First-principles data

reaction Rh(CH2CHCHCH2)(Cp)* → Rh(CH2CHCCH2)(Cp)* + H* on Rh(211) precovered with 7.9 NH per nm², in-plane cell area 1.78 nm² / rev-vdW-DF2 / dTS(C-H), breaking bond: 1.54 Å / ν_imag of the transition state (magnitude, slab frozen): 773 1/cm / net Bader charge of the adsorbate at the transition state: -0.40 e / zero-point energy correction to the forward activation energy: -0.25 eV
reaction Ru(PhEt)* → Ru(cyclo[C(CH2CH2)CHCHCHCHCH])* + H* on Ru(10-15) precovered with 13.3 O per nm², 1.35 nm² cell, PhEt: ethylbenzene / rev-vdW-DF2 (remark: the surface itself rearranges; the search may have missed a lower arrangement of the layer) / dTS(C-H), breaking bond: 1.79 Å / ν_imag of the transition state (magnitude, slab frozen): 536 1/cm / net Bader charge of the adsorbate at the transition state: 1.11 e / zero-point energy correction to the forward activation energy: -0.14 eV
reaction Sc(Me-amd)3* → Sc(CH3NC(CH3)NCH2)(Me-amd)2* + H* on Al/Sc-terminated Al3Sc(111) precovered with 2.0 Me-amd per nm², 2.03 nm² cell, Me-amd: N,N'-dimethylacetamidinate / rev-vdW-DF2 (remark: the layer rearranges into a higher form than its reference, and a lower one may exist) / dTS(C-H), breaking bond: 1.66 Å / ν_imag of the transition state (magnitude, slab frozen): 880 1/cm / net Bader charge of the adsorbate at the transition state: -1.46 e / zero-point energy correction to the forward activation energy: -0.16 eV
elementary step CH3C* + * → CH2C* + H* on Ni2Al3(10-11) with Al termination / rev-vdW-DF2 / dTS(C-H), breaking bond: 2.00 Å / ν_imag of the transition state (magnitude, slab frozen): 338 1/cm / net Bader charge of the adsorbate at the transition state: -2.48 e / zero-point energy correction to the forward activation energy: -0.17 eV
surface reaction Ir(CH2CHCH2)* → Ir(CH2CHCH)* + H* over IrSi(011), Si-terminated, axes b < a < c, with a preadsorbed Cl density of 2.5 per nm², in-plane cell area 1.57 nm² / rev-vdW-DF2 (remark: the barrier may be too low, as DFT didn't follow the whole path) / dTS(C-H), breaking bond: 1.67 Å / ν_imag of the transition state (magnitude, slab frozen): 718 1/cm / net Bader charge of the adsorbate at the transition state: -0.42 e / zero-point energy correction to the forward activation energy: -0.21 eV
the reaction Ni(CH2CHCH2)2* → Ni(CH2CHCH2)(CH2CCH2)* + H* on Si-terminated NiSi2(111) precovered with 5.2 CH2CHCH2 per nm², 1.15 nm² cell / rev-vdW-DF2 (remark: the layer has a lower arrangement that the search missed; the surface itself rearranges; the search may have missed a lower arrangement of the layer) / dTS(C-H), breaking bond: 1.22 Å / ν_imag of the transition state (magnitude, slab frozen): 293 1/cm / net Bader charge of the adsorbate at the transition state: -0.85 e / zero-point energy correction to the forward activation energy: -0.14 eV
reaction Hf(N(CH3)2)* → Hf(CH3NCH2)* + H* on Si-terminated HfSi(210) (axes b < c < a) / rev-vdW-DF2 (remark: the barrier may be too low, as DFT didn't follow the whole path) / dTS(C-H), breaking bond: 1.64 Å / ν_imag of the transition state (magnitude, slab frozen): 575 1/cm / net Bader charge of the adsorbate at the transition state: 0.45 e / zero-point energy correction to the forward activation energy: -0.15 eV
reaction Ni(tmeda)Cl2* → Ni(CH3N(CH3)CH2CHN(CH3)CH3)Cl2* + H* on Al/Ni-terminated NiAl(110) precovered with 7.3 CH3 per nm², 1.64 nm² cell, tmeda: tetramethylethylenediamine / rev-vdW-DF2 / dTS(C-H), breaking bond: 1.99 Å / ν_imag of the transition state (magnitude, slab frozen): 719 1/cm / net Bader charge of the adsorbate at the transition state: -0.24 e / zero-point energy correction to the forward activation energy: -0.23 eV
the reaction cyclo[CH2CH2CH2CHCHCH]* → chd* + H* on Si-terminated hexagonal MoSi2(10-11), chd: 1,3-cyclohexadiene / rev-vdW-DF2 / dTS(C-H), breaking bond: 1.50 Å / ν_imag of the transition state (magnitude, slab frozen): 1112 1/cm / net Bader charge of the adsorbate at the transition state: -0.94 e / zero-point energy correction to the forward activation energy: -0.20 eV
elementary step CH3CH2I* → CH3CHI* + H* on N(CH3)2-covered Mo(110) with 4.5 preadsorbed N(CH3)2 per nm², in-plane cell area 1.12 nm² / rev-vdW-DF2 (remark: the layer rearranges into a higher form than its reference, and a lower one may exist; a reactant or product has no intact minimum; further bonds break past the saddle) / dTS(C-H), breaking bond: 1.64 Å / ν_imag of the transition state (magnitude, slab frozen): 1269 1/cm / net Bader charge of the adsorbate at the transition state: -0.48 e / zero-point energy correction to the forward activation energy: -0.15 eV
elementary step cyclo[CH(O)CH2CH2CHCHCH2CH2CH]* + O* -> cyclo[C(O)CH2CH2CHCHCH2CH2CH]* + OH* on the Pt(111) surface / rev-vdW-DF2 / dTS(C-H), breaking bond: 1.34 Å / H-O bond length in the transition state (forming bond): 1.39 Å / ν_imag of the transition state (magnitude, slab frozen): 1541 1/cm / net Bader charge of the adsorbate at the transition state: -0.68 e / zero-point energy correction to the forward activation energy: -0.09 eV
reaction Ni(iPr-dad)2* → Ni(CH3CH(CH3)NCHCHNC(CH3)CH3)(iPr-dad)* + H* on Ni/Si-terminated NiSi(111) precovered with 3.9 Cl per nm², 1.54 nm² cell, iPr-dad: 1,4-diisopropyl-1,4-diazabutadiene / rev-vdW-DF2 (remark: the layer rearranges into a higher form than its reference, and a lower one may exist; the search may have missed a lower arrangement of the layer) / dTS(C-H), breaking bond: 1.61 Å / ν_imag of the transition state (magnitude, slab frozen): 456 1/cm / net Bader charge of the adsorbate at the transition state: -0.37 e / zero-point energy correction to the forward activation energy: -0.19 eV